We ran ωB97M-V/SMD//B3LYP-D4 on the aqueous cleavage of the Ge-Ge bond of Ge(OH)2-Ge on an edge of a ten-atom cage cut from germanium and capped with H, as on a (100) face (a cluster model of germanium) by HF (associative pathway, 3 additional explicit waters, etchant concentration 1 mol/L) (remark: this method missed its lab check; ωB97M-V's barriers for Ge and SiGe are far above those from measured etch rates) and found that its Gibbs free energy barrier at 25 °C (largest rise from the reactants or any preceding minimum) is 122.1 kJ mol⁻¹, its log10 of the per-bond transition state theory rate in s⁻¹ at 25 °C in 1 M etchant is -8.6 and its log10 k_Eyring (second order, per bond, k in L mol⁻¹ s⁻¹, dilute limit, 25 °C) is -8.6. When the gas-phase adduct of Co(CO)2(NO) with HCl preceding oxidative addition to form CoHCl(CO)2(NO) (singlet state) is calculated with PW6B95-D3(BJ)//ωB97X-D3(BJ) (remark: not checked against measurements; spin-contaminated), the 298 K enthalpy referenced to the isolated reactants is 7.3 kJ mol⁻¹. We ran r²SCAN with half a core hole on an O atom (neighbours Ga at 1.89 Å (which has 4 O), Zn at 1.96 Å (4 O), Zn at 2.04 Å (4 O), Zn at 2.09 Å (5 O); 2.46 Å from the defect) at an O vacancy (charge +2; the missing O was bonded to 1 In and 3 Zn; nearest metals Zn at 2.0 Å, Zn at 2.3 Å, In at 2.4 Å, Zn at 2.6 Å and Zn at 3.3 Å) in a-In–Ga–Zn–O with cation ratio In:Ga:Zn = 1:1:4 (remark: such values missed their lab check; a learned potential made the glass) and found that its O K-edge absorption onset shift relative to the same atom without the defect is 0.28 eV and its defect-induced shift of the same atom's O K-edge absorption centroid is -0.25 eV. When N-doped 4H-SiC (P6₃mc, 0.781% of C sites substituted, 3.8×10²⁰ cm⁻³) (uncharged dopants in a regular array, each on a hexagonal site next to 4 silicon atoms, r2SCAN lattice as before doping, 3m symmetry at the dopant, SOC ignored) is calculated with LAK on r²SCAN geometries (remark: not checked against measurements; another form is close in energy, and other methods may prefer it), the number of free electrons per dopant atom is 1. When the point defect Ti_Hf in HZO (Cmmm, no. 65) is calculated with DFT-HSE06 (remark: less sure for a partly filled d or f shell; a charge may not be stable; the carriers may be the host's own; the host's gap may be too narrow; this method missed its lab check), the charge-state transition level (-1/-2) referenced to the VBM is 5.04 eV and the charge-state transition level (-1/-2) under the CBM is 0.28 eV. We ran r²SCAN + T-matrix and Boltzmann transport on the point defect Mo_i in 4H-silicon carbide (polytype 4H, charge state 0, defect conc. 1E20/cm³, directional avg.) (remark: this method missed its lab check) and found that its lattice contribution to the thermal conductivity at 200 K is 231 W m-1 K-1, its lattice contribution to the thermal conductivity at 400 K is 109 W m-1 K-1 and its lattice contribution to the thermal conductivity at 600 K is 77.2 W m-1 K-1. We ran harmonic transition-state theory on r²SCAN+rVV10//rev-vdW-DF2 on CHCHCHCCCO* → CHCHCHCC* + CO* on Ru(10-11) (remark: the same calculation in rev-vdW-DF2 missed its lab check on barriers) and found that its log10(k_f/s⁻¹) at 200 °C is 8.7, its log10(k_f/s⁻¹) at 300 °C is 9.4, its log10(k_f/s⁻¹) at 400 °C is 10.0 and its log10 of the backward rate constant in site⁻¹ s⁻¹ at 300 °C and unit coverages is 0.5. We ran HSE06 (relaxed in HSE06) on oxygen interstitial defect in amorphous In-Ga-Zn oxide of metal composition In:Ga:Zn = 2:1:1 (site-averaged) (remark: a learned potential made the glass; not checked against measurements, and a related check on crystals missed) and found that its charge-state transition level (0/-1) under the CBM is 0.49 eV, its charge-state transition level (-1/-2) under the CBM is 1.27 eV, its charge-state transition level (0/-2) referenced to the VBM is 1.51 eV, its charge-state transition level (0/-1) referenced to the VBM is 1.91 eV and its charge-state transition level (-1/-2) referenced to the VBM is 1.11 eV.